First-principles data

Al(CH3)3Br/Mo(110); r2SCAN+rVV10//rev-vdW-DF2 (remark: the same calculation in rev-vdW-DF2 missed its lab check; an adsorbate has partly split; a pose with a barely broken bond is lower; some starts fell apart, so it may be short-lived); formation energy relative to Al(s), HBr(g), CH4(g) and H2(g) -1.13 eV
NH adsorbed on Al-terminated Al3Ti(110); r2SCAN+rVV10//rev-vdW-DF2 (remark: the same calculation in rev-vdW-DF2 missed its lab check); formation energy ΔEf with respect to gaseous NH3 and H2 -1.08 eV
CH3C(CH2)CH2 adsorbed on Ru(10-15); r2SCAN+rVV10//rev-vdW-DF2 (remark: the same calculation in rev-vdW-DF2 missed its lab check); formation energy ΔEf with respect to gaseous CH4 and H2 1.66 eV
CH3N/Ir(111); r2SCAN+rVV10//rev-vdW-DF2 (remark: the same calculation in rev-vdW-DF2 missed its lab check); formation energy referenced to gas-phase CH4, NH3 and H2 0.41 eV
AlH2Cp adsorbed on Al/Co-terminated CoAl(110); rev-vdW-DF2 (remark: this method missed its lab check); formation energy (against AlH2Cp(g)) -3.89 eV; formation energy relative to Al(s), CH4(g) and H2(g) 2.69 eV
cyclic C(CHCH)CHCHCHCH adsorbed on the Rh(111) surface; optB88-vdW//rev-vdW-DF2 (remark: the same calculation in rev-vdW-DF2 missed its lab check); formation energy ΔEf with respect to gaseous CH4 and H2 5.70 eV
F-doped amorphous In-Zn-O (one F_O, In:Zn = 1:1), fourfold O site in the pristine host with Zn at 1.97 Å and In at 2.17, 2.17 and 2.22 Å, EF = EC, ½F2 and ½O2 as references; r2SCAN (remark: a learned potential made the glass; not checked against measurements; one site in one model); formation energy of the defect in the +1 charge state -1.65 eV
+2 charged peroxide defect (self-trapped holes) in amorphous InGaZnO4, mean across valence-band-edge sites, εF at the CBM, defect-free film as reference; HISS (remark: a learned potential made the glass; not checked against measurements, and a related check on crystals missed); formation energy of the defect in the +2 charge state 4.30 eV
amorphous indium gallium zinc oxide (In:Ga:Zn = 3:2:1 in atomic ratio) with interstitial fluorine, at a site where it rests at charge -1 as a fluoride ion, with F bonded to Ga at 2.04 Å, Zn at 2.22 Å, In at 2.26 Å, Fermi level at the conduction band minimum, against ½F2; HISS (remark: a learned potential made the glass; not checked against measurements; one site in one model); formation energy of the defect in the -1 charge state -3.74 eV
Mo(CO)3 adspecies on the Si termination of Mo5Si3(110); optB88-vdW//rev-vdW-DF2 (remark: the same calculation in rev-vdW-DF2 missed its lab check); formation energy relative to Mo(s), CH4(g), H2O(g) and H2(g) 3.99 eV
incorporated water (one molecule, as H2O or two hydroxyls) in amorphous In-Ga-Zn-O with [In]:[Ga]:[Zn] = 2:1:3, mean over sites beside voids, Fermi level at the conduction band minimum, against water vapour; HISS (remark: a learned potential made the glass; not checked against measurements, and a related check on crystals missed; without dispersion); formation energy (charge 0, as two hydroxyls) -1.21 eV; formation energy (charge 0, as a whole molecule) -0.28 eV
atomic H adsorbed on Al-terminated RuAl(100) precovered with 7.4 Al per nm², A = 1.07 nm²; rev-vdW-DF2 (remark: this method missed its lab check on clean surfaces); H2(g)-referenced formation energy 0.01 eV; ΔE_ads relative to the clean surface (positive = weaker adsorption) 0.20 eV
a-InGaZnO (In:Ga:Zn = 1:1:4) with one O atom replaced by N, O site, originally CN = 3 with r(O–Zn) = 1.90, 1.91 Å and r(O–In) = 2.07 Å, EC − EF = 0, w.r.t. ½N2 and ½O2; r2SCAN (remark: a learned potential made the glass; not checked against measurements, and a related check on crystals missed; one site in one model; may include the glass's own relaxation; includes a lasting rearrangement of the glass); formation energy of the defect in the +1 charge state 5.51 eV
incorporated water (one molecule, as H2O or two hydroxyls) in amorphous In-Ga-Zn-O with [In]:[Ga]:[Zn] = 4:2:3, at a site beside a void where it rests at charge 0 as two hydroxyls, with O bonded to Zn at 2.02 Å, In at 2.18 Å, In at 2.43 Å, and O bonded to Zn at 2.01 Å, Zn at 2.07 Å, In at 2.42 Å, Fermi level at the conduction band minimum, against water vapour; DD-PBE0 (remark: a learned potential made the glass; not checked against measurements, and a related check on crystals missed; without dispersion; one site in one model); formation energy of the defect in the 0 charge state -0.55 eV
F on O's site in amorphous In-Ga-Zn oxide (In:Ga:Zn = 2:1:1), at an O site originally bonded to Ga at 1.83 Å, Ga at 1.88 Å, In at 2.12 Å, Fermi level at the conduction band minimum, against ½F2 and ½O2; r2SCAN (remark: a learned potential made the glass; not checked against measurements; one site in one model); formation energy of the defect in the +1 charge state -0.68 eV
CH3O/IrAl(110) with mixed Al/Ir termination; optB88-vdW//rev-vdW-DF2 (remark: the same calculation in rev-vdW-DF2 missed its lab check); formation energy referenced to gas-phase CH4, H2O and H2 0.20 eV